Computed values

- Ti₄RuPd (P4/mmm, #123): HSE06 frequency of the lowest Γ-point optical mode (negative values denote imaginary frequencies) 106.8 cm-1
- Ge₃Se₄O₂ (P1, #1): PBEsol frequency of the lowest Γ-point optical mode (negative values denote imaginary frequencies) 42.51 cm-1, average high-frequency dielectric constant 8.132, long-wavelength refractive index n∞ averaged over polarisation directions 2.852